DFT results

| Crystal | Case | Functional | Remark | Result |
|---|---|---|---|---|
| methylated amorphous SiO2 (a model of SiOCH), with 2.8 Si-CH3 and 1.4 OH per nm² | reaction [C4H9O3P]H* + Ru(EtCp)(dmpd) → [C4H9O3P]Ru(EtCp)* + Hdmpd (Ru(EtCp)(dmpd) = (2,4-dimethylpentadienyl)(ethylcyclopentadienyl)ruthenium) at a full inhibitor layer of butylphosphonic acid (bound by BuPO3H2 + OH* → PC4H10O3* + H2O; 0.7 per nm²), 1.45 nm² cell, gas at 10 Pa | transition-state theory on optB88-vdW//r2SCAN+rVV10 | not checked against measurements; from a constrained structure, not a true saddle; one patch of a glass that a learned potential made; the slab may have a lower form; the top may be a constrained point on the way into the layer; with estimated vibrations | log10(r_net / s⁻¹) per site at 150 °C, competing reactions neglected -8.0; log10(r_net / s⁻¹) per site at 250 °C, competing reactions neglected -6.7; log10(r_net / s⁻¹) per site at 350 °C, competing reactions neglected -5.8 |
| TiN(100) (clean surface) | reaction [C6H3N3]H* + RuO4 → [C6H3N3]ORuO2(OH)* at a full inhibitor layer of benzotriazole (bound by benzotriazole → C6H4N3* + ½ H2; 5.0 per nm²), less one molecule per cell,, at a gas pressure of 10 Pa, in a 1.78 nm² simulation cell | transition-state theory on optB88-vdW//r2SCAN+rVV10 | not checked against measurements; the adsorbed precursor is ionized, so this holds only at about one per cell; with estimated vibrations | log10(r_net / s⁻¹) per site at 250 °C, competing reactions neglected -3.4 |